First-principles data

formula, symmetry, method, net moment [μB per atom]
EuCo5, P6/mmm, r²SCAN, 0.3
Ta2CBi2, R-3m, r2SCAN+rVV10, 0.0
Cs3BAs2, C2/c, r2SCAN+rVV10, 0.0
Cu2Al2Te3S, C2, r2SCAN+rVV10, 0.0
manganese ditelluride, P-3m1, r2SCAN+rVV10, 1.0
IrPd2TlAl2, P4/nmm, r²SCAN, 0.0
Zn5Te4Se, P21, r²SCAN, 0.0
Ca2Al6O11, Pnnm, r²SCAN, 0.0